Sr₂Zn₂GeSn [P6̄m2] by r2SCAN meta-GGA -> density of states within about 0.2 eV of the Fermi energy 0.231 states/eV per atom
ZrNi2Si, (10-10) film, about 10 Å thick (on the ordered crystal's own axes) by optB88-vdW -> density of states within about 0.2 eV of the Fermi energy 0.791 states/eV per atom